Simulation summary

We ran r2SCAN on Ge2 Mn1 Zr6 (No. 189) and found that its permittivity at 633 nm (ε1) is -0.35 and its permittivity at 633 nm (ε2) is 20.
When Cu4 Ti1 Zr1 (No. 123) is calculated with r2SCAN, the permittivity at 633 nm (ε1) is 0.81 and the permittivity at 633 nm (ε2) is 22.
We ran r2SCAN on B1 Mn6 Si2 (No. 189) and found that its permittivity at 633 nm (ε1) is 0.81 and its permittivity at 633 nm (ε2) is 20.
When Ga2 In5 Mg5 (No. 12) is calculated with r2SCAN, the permittivity at 633 nm (ε1) is -37 and the permittivity at 633 nm (ε2) is 20.
When Ge1 Si1 Ti2 Zr2 (No. 99) is calculated with r2SCAN, the permittivity at 633 nm (ε1) is 3.8 and the permittivity at 633 nm (ε2) is 20.
When Ni6 Sc5 Zr1 (No. 65) is calculated with r2SCAN, the permittivity at 633 nm (ε1) is 0.42 and the permittivity at 633 nm (ε2) is 8.2.
When Al3 Au1 Sc2 (No. 166) is calculated with r2SCAN, the permittivity at 633 nm (ε1) is -4.5 and the permittivity at 633 nm (ε2) is 18.
We ran r2SCAN on La2NiPtN (P4/mmm) and found that its permittivity at 633 nm (ε1) is 0.64 and its permittivity at 633 nm (ε2) is 16.
When Ca1 La1 Ni2 P2 (No. 164) is calculated with r2SCAN, the permittivity at 633 nm (ε1) is 4.9 and the permittivity at 633 nm (ε2) is 15.
When Ba2 In3 Mg1 Zn4 (No. 115) is calculated with r2SCAN, the permittivity at 633 nm (ε1) is -1.9 and the permittivity at 633 nm (ε2) is 20.
When Ga1 P1 Sc2 (No. 63) is calculated with r2SCAN, the permittivity at 633 nm (ε1) is 7.5 and the permittivity at 633 nm (ε2) is 19.
When SrCu2Sn (R-3m) is calculated with r2SCAN, the permittivity at 633 nm (ε1) is -9.0 and the permittivity at 633 nm (ε2) is 14.
We ran r2SCAN on Sc5 Se4 Te1 (No. 71) and found that its permittivity at 633 nm (ε1) is -3.3 and its permittivity at 633 nm (ε2) is 2.8.
We ran r2SCAN on Cu3 Hf1 Se4 (No. 215) and found that its permittivity at 633 nm (ε1) is 5.2 and its permittivity at 633 nm (ε2) is 1.3.
We ran r2SCAN on La1 Sc2 Y1 (No. 65) and found that its permittivity at 633 nm (ε1) is -7.4 and its permittivity at 633 nm (ε2) is 19.
We ran r2SCAN on La1 Rh3 Y2 (No. 164) and found that its permittivity at 633 nm (ε1) is -2.1 and its permittivity at 633 nm (ε2) is 12.